DFT results

| crystal | system | theory | remark | density of atomic contacts across the interface between film-side O and electrode-side Pt [per nm²] | closest O(film)···Pt(electrode) contact [Å] | average contact length d$_{avg}$ from oxygen in the film to platinum in the electrode [Å] | density of atomic contacts across the interface between film-side Ti and electrode-side Pt [per nm²] | closest Ti(film)···Pt(electrode) contact [Å] | average contact length d$_{avg}$ from titanium in the film to platinum in the electrode [Å] |
|---|---|---|---|---|---|---|---|---|---|
| MFM capacitor at 0 V (ferroelectric: tetragonal P4mm BaTiO$_3$ (001), both electrodes: Pt (001)) | 17 cation planes thick, ending in TiO2, fcc Pt strained to fit the film, abrupt single-domain model, with Hf in place of all the outermost cations at its top interface, polarized toward the top interface, reached by spontaneous reversal from the opposite polarity, at the interface that the polarization points away from | r2SCAN+rVV10 | not checked against measurements | 12.7 | 2.11 | 2.11 | 25.4 | 2.94 | 2.94 |